Simulation summary

* TbCu₄Au (space group F-43m, no. 216): r2SCAN mean Bader basin volume (Tb) 15.0 Å³, mean Bader basin volume (Cu) 12.9 Å³, mean Bader basin volume (Au) 21.5 Å³
* C₁₈H₃₀Br₂N₆O₈ (space group P-1, no. 2): HSE06 computed band gap 2.94 eV
* SrLa₅As₆ (space group C2/m, no. 12): r2SCAN+rVV10 states at the Fermi level 0.57 per eV per atom
* Sr2IrPd3Sn4 (space group P-4m2), 193Ir Mössbauer spectrum: r2SCAN isomer shift against Ir metal (Ir) -0.27 mm/s
* Na₂Pt(BO₃)₂ (space group R-3, no. 148): r2SCAN field gradient Vzz (Na) -0.53 ×10²¹ V/m², field gradient's asymmetry (Na) 0.00, quadrupole coupling size (Na) 1.32 MHz, highest NQR line (Na) 0.661 MHz, field gradient Vzz (B) 2.79 ×10²¹ V/m², field gradient's asymmetry (B) 0.00
* Ni₃Rh₃Ga (space group R-3, no. 148): r2SCAN mean Bader charge (Ni) 0.10 e, mean Bader charge (Rh) -0.28 e, mean Bader charge (Ga) 0.55 e
* Sr3SbP (space group Pnma): r2SCAN+rVV10 electrons per atom (filled shells, Sb 5s) 1.8, band centre from the valence band top (filled shells, Sb 5s) -7.75 eV, electrons per atom (filled shells, Sb 5p) 4.9, band centre from the valence band top (filled shells, Sb 5p) -0.84 eV, electrons per atom (filled shells, P 3p) 5.0, band centre from the valence band top (filled shells, P 3p) -0.92 eV
* Tm₆FeSb₂ (space group P-62m, no. 189): r2SCAN+rVV10 reflectance (450 nm) 39 %, reflectance (550 nm) 42 %, reflectance (633 nm) 42 %, reflectance (650 nm) 43 %